First-principles data

compound	system	functional	remark	result
bare α-Al2O3(0001)	surface O atom (bonded to 2 Al, and to Si of the adsorbate; 0.2 Å above the adsorbate-free surface's top heavy atom) beside reacted SiMeCl3 (split into CH3Cl2Si (on Al and O) and Cl (on Al)), coverage 0.73 per nm²	r²SCAN on r²SCAN+rVV10 geometries	other products may be lower	Bader charge of O (ground state) -1.66 e; Bader charge of O (with the core hole, counting its charge) -0.97 e
hydroxylated monoclinic HfO2(-111), with 2.3 terminal OH and 2.3 bridging OH per nm²	O atom (in C9H24HfN3O3; bonded to 2 O, and to Hf of the surface) of the adsorbed product of the step O-Hf(NEtMe)3* + O3 → O-Hf(NEtMe)2(NMeCHMe-OOOH)* (earlier: Hf(NEtMe)4 binds at O-H and loses NEtMe as HNEtMe), coverage 0.76 per nm²	r²SCAN on r²SCAN+rVV10 geometries	the product may have lower forms; less sure, as electrons probably drifted into a level that the hole pulls down	Bader charge of O (with the core hole, counting its charge) -0.08 e; adsorbate's gain of Bader electrons with the core hole (which overstates the charge transfer) 0.26